When the reaction In-O-H* + Hf(NMe2)4 → In-O-Hf(NMe2)3* + HNMe2 (next cycle's ligand exchange; following O-H* + InMe3 → O-InMe2* + CH4 and then O-InMe2* + H2O → O-InMe(OH)* + CH4 and then O-InMe(OH)* + H2O → O-In(OH)2* + CH4; the grafted In is bonded to one O and one OH of the surface) on α-cristobalite SiO2(101) surface with a single-silanol density of 4.9 nm⁻² (surface supercell of 1.63 nm²) is calculated with r²SCAN+rVV10, the R(H-N) in the transition-state geometry, new bond is 1.50 angstrom, the R(Hf-O) in the transition-state geometry, new bond is 2.11 angstrom, the TS bond length of the O–H bond that is cleaved is 1.10 angstrom, the TS bond length of the Hf–N bond that is cleaved is 2.18 angstrom and the lower bound on the imaginary vibrational wavenumber of the transition state is 550 1/cm.
We ran r²SCAN+rVV10 on the reaction N-H* + Ti(NMe2)4 → N-Ti(NMe2)3* + HNMe2 (first ligand exchange) on β-Si3N4(0001) surface with 6.0 NH2/nm² and 6.0 NH/nm² (surface supercell of 1.50 nm²) and found that its R(H-N) in the transition-state geometry, new bond is 1.23 angstrom, its R(Ti-N) in the transition-state geometry, new bond is 2.39 angstrom, its TS bond length of the N–H bond that is cleaved is 1.36 angstrom, its TS bond length of the Ti–N bond that is cleaved is 2.14 angstrom and its lower bound on the imaginary vibrational wavenumber of the transition state is 1123 1/cm.